Computed values

Calculations on Ti2Fe3Si in P63/mmc, #194 with r²SCAN yield a density of 6.25 g/cm³, a decomposition energy ΔEd (compound minus competing phases) of -46 meV per atom, an energy of cohesion of 5.16 eV/atom and a Fermi-level density of states of 0.36 per eV per atom.
With r²SCAN+rVV10, we obtain for Rb5TlSe4 in Pmmn, #59 a density of 3.70 g/cm³, a decomposition energy ΔEd (compound minus competing phases) of 62 meV per atom and an energy of cohesion of 2.80 eV/atom.
Calculations on Mg2Cd2TeSe3 in C2, #5 with r²SCAN yield a density of 4.55 g/cm³, a decomposition energy ΔEd (compound minus competing phases) of 40 meV per atom and an energy of cohesion of 2.96 eV/atom.
With r²SCAN+rVV10, we obtain for OsVTe3 in P21/m a density of 8.10 g/cm³, a decomposition energy ΔEd (compound minus competing phases) of 283 meV per atom, an energy of cohesion of 4.30 eV/atom and a Fermi-level density of states of 0.27 per eV per atom.
In experiments on MoGe2 (β, MoSi2 type, I4/mmm), the density is 8.91 g/cm³ (X-ray). Calculations on orthorhombic molybdenum digermanide with r²SCAN yield a density of 8.50 g/cm³, a decomposition energy ΔEd (compound minus competing phases) of -75 meV per atom, an energy of cohesion of 4.61 eV/atom and a Fermi-level density of states of 0.10 per eV per atom.
Measurements on BeSiN2 (Pna21) find a density of 3.24 g/cm³ (298 K, X-ray). Calculations on orthorhombic beryllium silicon nitride with r²SCAN yield a density of 3.24 g/cm³ and an energy of cohesion of 5.91 eV/atom.
Calculations on LiUO2(PO4)·4H2O in P4/n with r²SCAN+rVV10 yield a density of 3.47 g/cm³, a decomposition energy ΔEd (compound minus competing phases) of -18 meV per atom and an energy of cohesion of 4.64 eV/atom.
With r²SCAN+U, we obtain for MgCdFe4O8 in R3m, #160 a density of 5.15 g/cm³ and a decomposition energy ΔEd (compound minus competing phases) of 41 meV per atom.
Calculations on Sc5Co in Cmcm with r²SCAN yield a density of 3.54 g/cm³, a decomposition energy ΔEd (compound minus competing phases) of 46 meV per atom, an energy of cohesion of 4.20 eV/atom and a Fermi-level density of states of 0.78 per eV per atom.
With r²SCAN, we obtain for KZn2(HPO4)(PO4) in P-1, #2 a density of 3.00 g/cm³, a decomposition energy ΔEd (compound minus competing phases) of -5 meV per atom and an energy of cohesion of 4.69 eV/atom.
Calculations on YCuSi in P63/mmc, #194 with r²SCAN yield a density of 5.37 g/cm³, a decomposition energy ΔEd (compound minus competing phases) of -66 meV per atom, an energy of cohesion of 4.96 eV/atom and a Fermi-level density of states of 0.41 per eV per atom.
Calculations on CaV4O9 in P4/n, #85 with r²SCAN+U yield a density of 3.73 g/cm³ and a decomposition energy ΔEd (compound minus competing phases) of 8 meV per atom.
Calculations on Mg3FeO4 in I4/mcm, #140 with r²SCAN+U yield a density of 4.18 g/cm³.
Measurements on LiSrGaN2 (monoclinic) find a density of 4.914 g/cm³ (173 K, calculated from X-ray cell). Calculations on LiSrGaN2 in C2/m, #12 with r²SCAN yield a density of 4.93 g/cm³, a decomposition energy ΔEd (compound minus competing phases) of -13 meV per atom and an energy of cohesion of 3.91 eV/atom.
Measurements on LiAsO3 (C2/c) find a density of 3.66 g/cm³ (single crystal, pycnometry). With r²SCAN, we obtain for LiAsO3 (lithium metaarsenate) in R3c, #161 a density of 5.07 g/cm³, a decomposition energy ΔEd (compound minus competing phases) of 146 meV per atom and an energy of cohesion of 4.16 eV/atom.
With r²SCAN, we obtain for LiFe3Ni12 in Im-3m a density of 8.48 g/cm³, a decomposition energy ΔEd (compound minus competing phases) of -3 meV per atom, an energy of cohesion of 4.56 eV/atom and a Fermi-level density of states of 0.44 per eV per atom.